- Si adatom on the FeB-type TiSi(010) surface with mixed Si/Ti termination, bulk-truncated surface: RPBE (remark: the same calculation in r2SCAN missed its lab check on pure metals' adatoms; this ideal face wouldn't be stable in equilibrium) migration barrier (along [001]) 1.68 eV, migration barrier (across [001]) 0.53 eV
- monoclinic ZrO2 (P21/c), S migration by the vacancy mechanism, path: the lowest for long-range travel within one plane, on O's site, paired with a vacancy of O, charge +2: r2SCAN meta-GGA (remark: not checked against measurements) migration barrier 2.36 eV